## YAlSi (space group P-62m), (10-10) slab, 6.0 Å film
r2SCAN results
calculated bandgap energy: 0.00 eV

## Zr3PtNi2Zn3 (space group P-62m)
r2SCAN results
calculated bandgap energy: 0.00 eV

## NiPS (space group P2_1/c), (001) slab, 10.9 Å film
HSE06 results
calculated bandgap energy: 0.00 eV

## SrMg2O3 (space group Immm)
HSE06 results
calculated bandgap energy: 4.92 eV

## FeGeOSe (space group Pca21), sheet, 1 layer
HSE06 results
remark: not the ground state
calculated bandgap energy: 1.76 eV

## MgMoF6 (space group C2/m), free-standing 2D crystal, 1 layer
HSE03 results
calculated bandgap energy: 1.97 eV

## Mg2Cd2STe3 (space group Cm), (010) slab, 11.1 Å film
PBEsol results
calculated bandgap energy: 1.82 eV

## TiNiSi-type YPdAl, (001) slab, 7.7 Å film
MS1 results
calculated bandgap energy: 0.00 eV